Compound & Space group & Case & Theory & Cell volume per atom [Å³/atom] \\
\hline
Zn3SeTe2 & I-4m2 & +2.4% uniaxial strain along [001] & DFT (PBEsol) & 26 \\
PbCaO$_{2}$ & P$\bar{6}$m2 & - & r2SCAN+D3(BJ) & 15 \\